Compound	Space group	System	Method	Remark	Result
ordered Sr<sub>0.8</sub>Ca<sub>0.2</sub>S	I4/mmm	n-type conduction	r2SCAN + SOC	-	highest power factor normalised by the relaxation time at room temperature 10 ×10¹⁰ W/(m K² s); highest power factor normalised by the relaxation time at 600 K 25 ×10¹⁰ W/(m K² s); highest power factor normalised by the relaxation time at 900 K 45 ×10¹⁰ W/(m K² s)
CsCaCO<sub>3</sub>F	P-62m	hole transport	r2SCAN + SOC	The holes are so heavy that they may hop rather than move in bands, which the calculation assumes	highest power factor normalised by the relaxation time at room temperature 4.5 ×10¹⁰ W/(m K² s); highest power factor normalised by the relaxation time at 600 K 3.6 ×10¹⁰ W/(m K² s); highest power factor normalised by the relaxation time at 900 K 2.6 ×10¹⁰ W/(m K² s)
bismuth metaphosphate (BiP<sub>3</sub>O<sub>9</sub>)	C222<sub>1</sub>	n-type conduction	HSE06 + SOC	-	highest power factor normalised by the relaxation time at room temperature 11 ×10¹⁰ W/(m K² s); highest power factor normalised by the relaxation time at 600 K 21 ×10¹⁰ W/(m K² s); highest power factor normalised by the relaxation time at 900 K 25 ×10¹⁰ W/(m K² s)
LAMOX (La<sub>2</sub>Mo<sub>2</sub>O<sub>9</sub>)	P1	hole transport	r2SCAN + SOC	-	highest power factor normalised by the relaxation time at room temperature 9.1 ×10¹⁰ W/(m K² s); highest power factor normalised by the relaxation time at 600 K 10 ×10¹⁰ W/(m K² s); highest power factor normalised by the relaxation time at 900 K 9.5 ×10¹⁰ W/(m K² s)
Bi<sub>2</sub>Pd<sub>3</sub>S<sub>2</sub>	C2/m	n-type conduction	HSE06 + SOC	-	highest power factor normalised by the relaxation time at room temperature 0.45 ×10¹⁰ W/(m K² s); highest power factor normalised by the relaxation time at 600 K 1.5 ×10¹⁰ W/(m K² s); highest power factor normalised by the relaxation time at 900 K 2.6 ×10¹⁰ W/(m K² s)
fluoborite (Mg<sub>3</sub>BO<sub>3</sub>F<sub>3</sub>)	-	n-type conduction	r2SCAN + SOC	-	highest power factor normalised by the relaxation time at room temperature 3.0 ×10¹⁰ W/(m K² s); highest power factor normalised by the relaxation time at 600 K 8.4 ×10¹⁰ W/(m K² s); highest power factor normalised by the relaxation time at 900 K 15 ×10¹⁰ W/(m K² s)
MoCa<sub>3</sub>O<sub>6</sub>	P2<sub>1</sub>/c	n-type conduction	r2SCAN + SOC	-	highest power factor normalised by the relaxation time at room temperature 13 ×10¹⁰ W/(m K² s); highest power factor normalised by the relaxation time at 600 K 28 ×10¹⁰ W/(m K² s); highest power factor normalised by the relaxation time at 900 K 33 ×10¹⁰ W/(m K² s)
BiYSe<sub>3</sub>	P2<sub>1</sub>/m	n-type conduction	r2SCAN + SOC	The undoped crystal's own electrons and holes change the coefficient by 10 μV/K or more up to 10¹⁸ per cm³ at 900 K, and the second set's often at heavier doping and lower temperature too. Those values hang on the gap, and on giving electrons and holes the same relaxation time. r2SCAN usually makes a gap too narrow. HSE06 gives these bands a gap of 1.04 eV	highest power factor normalised by the relaxation time at room temperature 3.8 ×10¹⁰ W/(m K² s); highest power factor normalised by the relaxation time at 600 K 10 ×10¹⁰ W/(m K² s); highest power factor normalised by the relaxation time at 900 K 15 ×10¹⁰ W/(m K² s)
InAuS	P2<sub>1</sub>/c	hole transport	HSE06 + SOC	-	peak relaxation-time-normalized power factor at room temperature with S at least 100 μV K⁻¹ in absolute value 20 ×10¹⁰ W/(m K² s)
cesium pertechnetate (CsTcO<sub>4</sub>)	Pnma	hole transport	HSE06 + SOC	The holes are so heavy that they may hop rather than move in bands, which the calculation assumes	highest power factor normalised by the relaxation time at room temperature 7.0 ×10¹⁰ W/(m K² s); highest power factor normalised by the relaxation time at 600 K 6.9 ×10¹⁰ W/(m K² s); highest power factor normalised by the relaxation time at 900 K 6.5 ×10¹⁰ W/(m K² s)
HgCdTe2	I-42d	holes	r2SCAN + SOC	The undoped crystal's own electrons and holes change the coefficient by 10 μV/K or more up to 10¹⁸ per cm³ at 300 K, up to 10¹⁹ at 600 K and up to 10¹⁹ at 900 K, and the second set's often at heavier doping and lower temperature too. Those values, of which some even have their sign reversed, hang on the gap, and on giving electrons and holes the same relaxation time. r2SCAN usually makes a gap too narrow. HSE06 gives these bands a gap of 0.48 eV	peak relaxation-time-normalized power factor at 900 K with S at least 100 μV K⁻¹ in absolute value 29 ×10¹⁰ W/(m K² s)
CdZnTe2	Cm	holes	r2SCAN + SOC	-	highest power factor normalised by the relaxation time at room temperature 4.9 ×10¹⁰ W/(m K² s); highest power factor normalised by the relaxation time at 600 K 15 ×10¹⁰ W/(m K² s); highest power factor normalised by the relaxation time at 900 K 26 ×10¹⁰ W/(m K² s)